First-principles data

The reaction BCl3 → BCl2* + Cl* (dissociative adsorption) on bare monoclinic HfO2(-111) (1.31 nm² cell) was studied in r2SCAN+rVV10, where its E_HOMO (slab, vs. vacuum, before reaction) equals -6.86 eV, its pre-reaction slab LUMO (vs. vacuum) equals -2.34 eV and its change in outward electric dipole moment per cell on forming the activated complex from the unreacted surface equals -0.43 e Å.
Within PBEsol ΔSCF on r2SCAN geometries, Al on B's site next to Si on B's site in h-BN (space group P63/mmc) (at the measured lattice, charge -1, atom: Al with 4 N at 1.74 to 2.09 Å, part of the defect) (remark: such values missed their lab check, which had only other elements) is found to have an Al 2p core-level shift with respect to Al_B in the 0 charge state of -0.57 eV.
A surface Si atom (bonded to 4 Si; 1.1 Å below the adsorbate-free surface's top heavy atom; one of 2 alike) beside reacted AlMe2Cl (split into CH3AlCl (on Si) and CH3 (on Si)) on clean silicon (111) surface with its 2×2 adatom–rest-atom reconstruction (coverage 0.65 per nm²) was studied in HSE06 ΔSCF on r2SCAN+rVV10 geometries (remark: its lab check passed, but had no case like this; the real surface's full reconstruction is left out; other products may be lower), where its Si 2p3/2 binding energy (referenced to the vacuum level of the adsorbate-free surface, calibrated to one measured line) equals 104.17 eV and its XPS chemical shift of Si 2p3/2 from the substrate component equals 0.06 eV.
The N-vacancy pair (N_O–V_Mg) in rock-salt MgO (charge -1, spin 1, about C2v symmetry, nucleus: O with 6 Mg at 2.08 to 2.14 Å, 2.93 Å from the atom with the most spin, mean of 2 alike) was studied in DFT-HSE06, where its ¹⁷O Fermi contact term equals -4.25 MHz, its uniaxial hyperfine constant b of the oxygen-17 nucleus (A∥ = a + 2b) equals -4.13 MHz, its electric quadrupole interaction constant eQV_zz/h of O-17 equals -0.93 MHz, its quadrupole asymmetry parameter equals 0.60, its integrated spin magnetization in the atom's Voronoi volume equals 0.044 electrons and its integrated s spin density inside the atomic PAW sphere equals 0.001 electrons.
An O atom (bonded to 1 In, 1 Ga and 1 Zn at 1.84 to 2.11 Å) in amorphous mixed oxide of indium, gallium and zinc in the atomic proportions 2:1:3 (defect-free, quenched sample 6) was studied in LAK on r2SCAN geometries (remark: such values missed their lab check; a learned potential made the glass), where its ¹⁷O QCC (C_Q) equals -5.09 MHz.
the reaction 2 Ni(EtCp)2(g) + SiH2I2(g) → Ni2Si(s) + 4 cyclo[C(CHCH3)CHCHCHCH](g) + 3 H2(g) + I2(g) was studied in rev-vdW-DF2 (remark: this method missed its lab check, putting depositions too far uphill), where its electronic contribution to the reaction energy equals 2.40 eV, its Gibbs reaction energy at 200 °C, all gases at 1 bar each equals -1.50 eV, its Gibbs reaction energy at 300 °C, all gases at 1 bar each equals -2.18 eV and its Gibbs reaction energy at 400 °C, all gases at 1 bar each equals -2.87 eV.
Within HSE06 on r2SCAN geometries, an In atom (bonded to 5 O; 3.34 Å from the defect) at an O vacancy with two H 2.1 and 4.1 Å away (charge +2; as one H on metal and a hydroxyl; the missing O was bonded to 1 In and 2 Ga; the metals nearest to the vacant site are Ga at 2.4 Å, In at 2.5 Å, Ga at 2.6 Å, In at 3.2 Å and In at 3.3 Å) in amorphous mixed oxide of indium, gallium and zinc in the atomic proportions 3:2:1 (remark: such values missed their lab check, which had only other elements; a learned potential made the glass) is found to have a ¹¹⁵In C_Q of -216 MHz.
Within rev-vdW-DF2, CH3CHCH2 on the Al/Rh-terminated (110) surface of RhAl at an initial Al(CH3) coverage of 5.9 nm⁻² (1.01 nm² cell) (remark: this method missed its lab check on clean surfaces) is found to have an adsorption energy, with more negative values meaning stronger binding of -0.20 eV.
An In atom (bonded to 5 O; 3.33 Å from the defect) at an O vacancy holding two H (charge +2; as one H on metal and a hydroxyl; the missing O was bonded to 3 In; nearest metals In at 1.9 Å, In at 2.2 Å, In at 2.7 Å, In at 3.1 Å and In at 3.3 Å) in a-InZnO (In:Zn = 5:1) was studied in HSE06 on r2SCAN geometries (remark: such values missed their lab check, which had only other elements; a learned potential made the glass), where its ¹¹⁵In C_Q equals -151 MHz.
Within r2SCAN+rVV10, the ligand transfer O* + TaF5 → O-TaF4* + F*, which hands F to a top In atom (originally bonded to 5 O) on clean (111) surface of bixbyite In2O3 (1.78 nm² cell) (remark: not checked against measurements) is found to have an adsorption energy before reaction (negative if bound) of -2.88 eV.
Within harmonic transition-state theory on RPBE//rev-vdW-DF2, the reaction Ir(cyclo[C(CHCH3)CHCHCHCH])* → Ir* + cyclo[C(CHCH3)CHCHCHCH]* on Ir(111) precovered with 3.9 N per nm² (1.03 nm² cell) (remark: DFT didn't follow the whole path) is found to have a log10(k1/s⁻¹), forward step, T = 200 °C of -17.2, a log10(k1/s⁻¹), forward step, T = 300 °C of -12.0, a log10(k1/s⁻¹), forward step, T = 400 °C of -8.3 and a log10 kb (s⁻¹ per site, unit coverages) at 300 °C of -4.3.
The ligand transfer F* + SnCl4 → Cl* + SnFCl3, which hands Cl to the added Al atom (originally bonded to 5 F) on α-AlF3(01-12) with one extra AlF3 formula unit (1.92 nm² cell) was studied in ωB97M-V//r2SCAN+rVV10 (remark: r2SCAN+rVV10 missed its lab check on barriers; a lower path may exist), where its reaction barrier with respect to the adsorbed reactant equals 1.87 eV, its transition-state energy relative to the separated reactants equals 0.46 eV, its reverse barrier height referenced to the adsorbed products equals 1.78 eV and its overall barrier including desorption (largest rise from any state to a later one) equals 2.05 eV.
polar orthorhombic (Pca21) Hf0.5Zr0.5O2 with Tm on 12.5% of the cation sites and compensating vacancies on 3.12% of the O sites (stress-free, one quasi-random Hf14Zr14Tm4O62 cell, single domain, axis 1 the long one and 3 along the polarization as counted from fluorite) was studied in r2SCAN+rVV10 (remark: functionals disagree widely), where its clamped-ion piezoelectric constant e33 equals 0.50 C/m² and its internal-strain term of e33 equals -1.19 C/m².
Within DFT-HSE06, substitutional P on an In site near the Al2O3/InP(001) interface with In-terminated InP (0.4 Å into the InP from interface 1, the upper cation-terminated (001) face of InP against Al2O3, at a site bonded to 3 O + 2 P) (remark: one site in one model; one charge is only metastable; includes a wider rearrangement of the stack; this method missed its lab check; includes rebonding) is found to have a 1D configuration coordinate offset ΔQ, charge states +2/+1 of 21.1 amu^½ Å.
Within DFT-PBEsol, Ge in an interstitial position in zircon-type ZrSiO4 (in the lowest form on its migration path) (remark: depends on the cell's size; a rival form or path lies close; not checked against measurements) is found to have a lowest principal elastic dipole moment at charge +4 and EF = Ev (positive sign: defect expands the lattice) of 17.9 eV, a second-largest principal value of the elastic dipole tensor Pij at q = +4 with the Fermi level at the valence band edge (positive sign for expansion) of 21.2 eV and a largest principal value of the elastic dipole tensor in charge state +4 with the Fermi level at the VBM (positive for lattice expansion) of 27.2 eV.
Within rev-vdW-DF2, the band of the antisymmetric deformation of CH3 bonded to Si (mixed with the umbrella of CH3 bonded to N; the higher in wavenumber of 2 such; 3 modes per cell) at the reacting site after the step SiMe3* → SiMe2* + Me* (earlier: SiMe3(NMe2) dissociates at its bond to NMe2) on bare (0001)-oriented Ru (1.0 nm² cell) (remark: such values missed their lab check in r2SCAN+rVV10; the product may have lower forms) is found to have an intensity-weighted average harmonic wavenumber of 1383 cm-1.
an interstitial W atom in amorphous hydrogenated silicon carbonitride, a-SiCN:H, containing 39 at.% H (charge +2, Fermi level at mid-gap, mean over cells' lowest sites) was studied in DD-PBE0 on r2SCAN geometries (remark: not checked against measurements; the glass is a bond-switching model; the glass settled further in some cells), where its solution energy (atomic W reference) equals -1.86 eV.
Within r2SCAN+rVV10, a freestanding ZrO2 membrane with (-111) faces and 6 cation layers, derived from the monoclinic P21/c polymorph (bare, doped with 1 La for Zr and 1 F for O per 44 Å² cell, dopants in the outermost cation layer) (remark: not checked against measurements) is found to have a mean effective co-ordination number of lanthanum of 5.9, an average La bond length of 2.395 Å, a mean QTAIM charge of La of 2.17 e, a mean cation CN of F of 2, an average F bond length of 2.190 Å and a mean QTAIM charge of F of -0.79 e.
the aqueous equilibrium [Fe(C2H3O2)2(H2O)4]⁺ + C2H3O2⁻ ⇌ [Fe(C2H3O2)3(H2O)3] + H2O (ligand, in any protonation state: acetate) was studied in r2SCAN-D4/SMD//B3LYP-D4 with 12 explicit outer waters (remark: the same calculation in ωB97M-V/SMD missed its lab check; the method's mean absolute error on like measurements is 2.9 log units), where its common logarithm of the equilibrium binding constant at 25 °C equals 2.8.
Within DFT-r2SCAN, one helium atom introduced into the amorphous Ta2N structure (mean over cells, without zero-point energy) (remark: not checked against measurements; a cell of the glass isn't fully settled; the settled glass's own saddles weren't calculated, which makes the barrier unsure; one hop may have a higher saddle; for H in metallic glasses such barriers are mostly above the measured ones; a learned potential made the glass) is found to have a permeation activation energy per atom relative to He gas of 4.01 eV.
the reaction Ti(C6H6)2(g) + 3/2 SiH3Cl(g) → TiSi(s) + 2 C6H6(g) + 1/2 SiHCl3(g) + 2 H2(g) was studied in CCSD(T) with measured sublimation enthalpies and rev-vdW-DF2's formation energy of the solid, where its reaction enthalpy at 298 K equals -1.71 eV.
A N-for-O substitution in ordered Hf0.5Zr0.5O2 (space group #7) (on the O site with 2 Hf + 1 Zr neighbours at a mean 2.11 Å, net spin 1 μB at charge 0 and 0 μB at charge -1, in a metastable form at charge -1) was studied in DFT-r2SCAN (remark: one charge is never the lowest (negative U); such values missed their lab check), where its emission linewidth at 0 K for electron capture by the 0 charge state equals 0.52 eV.
Within DFT-r2SCAN, a Sc-for-Zn substitution in wurtzite ZnO (space group #186) (in its lowest form at each charge) (remark: not checked against measurements) is found to have a lowest principal elastic dipole moment at charge +1 and EF = Ev (positive sign: defect expands the lattice) of 4.5 eV, a second-largest principal value of the elastic dipole tensor Pij at q = +1 with the Fermi level at the valence band edge (positive sign for expansion) of 6.9 eV and a largest principal value of the elastic dipole tensor in charge state +1 with the Fermi level at the VBM (positive for lattice expansion) of 6.9 eV.
gaseous Ru(PF3)5⁻ (doublet, anion of: pentakis(trifluorophosphine)ruthenium) was studied in ωB97X-D3(BJ), where its ZPE correction equals 1.409 eV.